DFT results

Sc₃Ru₃Sn₂Si (space group P6̄2m) | r2SCAN | imaginary dielectric function ε_2 (interband only) at 3 eV: 23 | imaginary dielectric function ε_2 (interband only) at 5 eV: 8.6